Compound & Case & Theory & Remark & Harm. freq. [cm⁻¹] \\
\hline
α-cristobalite SiO₂(101) surface with 4.9 single silanol groups per nm² & band of the O-H stretch of OH bonded to Ru and Si (one mode per cell) at the reacting site after the step O-H* + Ru(EtCp)(dmpd) → O-Ru(EtCp)* + Hdmpd (dmpd = 2,4-dimethylpentadienyl), 1.6 nm² cell & GGA-PBEsol & such values missed their lab check in r2SCAN+rVV10; the product may have lower forms & 3694 \\